DFT results

| compound | symmetry | method | N K-edge XANES first-peak cross section (BSE) [Mb] |
|---|---|---|---|
| (H₃O)NO₃ | R3c | the Bethe-Salpeter equation for an X-ray absorption spectrum (on r²SCAN's bands) | 7.31 |
| HfNH | R3̄m | the Bethe-Salpeter equation for an X-ray absorption spectrum (on r²SCAN's bands) | 2.07 |
| NHF₆ | R3m | the Bethe-Salpeter equation for an X-ray absorption spectrum (on r²SCAN's bands) | 28.59 |
| Ga₃N₂O₂F₁₁ | P1̄ | the Bethe-Salpeter equation for an X-ray absorption spectrum (on r²SCAN's bands) | 17.19 |